Calculated properties

Compound, Case, Theory, Remark, Result
low-density amorphous structure of InGaZnO4 at 5.53 grams per cubic centimetre, "Zn atom (bonded to 4 O; to 5 O without the defect; 3.45 Å from the defect) at interstitial H (charge -1; as H on metal; nearest metals Zn at 1.7 Å, Zn at 1.7 Å, Ga at 3.3 Å, Zn at 3.5 Å and In at 3.7 Å)", r2SCAN, such values missed their lab check; a learned potential made the glass; usually not the lowest form at this charge, ⁶⁷Zn quadrupole coupling C_Q (eQV_zz/h) -23.7 MHz; asymmetry parameter η of the electric field gradient tensor 0.60
a-InZnO (In:Zn = 1:3), "Zn atom (bonded to 4 O; 3.77 Å from the defect) at an O vacancy (charge 0; the missing O was bonded to 2 In and 1 Zn; nearest metals Zn at 1.6 Å, In at 1.9 Å, In at 2.3 Å, Zn at 2.7 Å and Zn at 3.1 Å)", HSE06 on r2SCAN geometries, such values missed their lab check; a learned potential made the glass; it may ionize in a larger cell, ⁶⁷Zn quadrupole coupling C_Q (eQV_zz/h) 10.2 MHz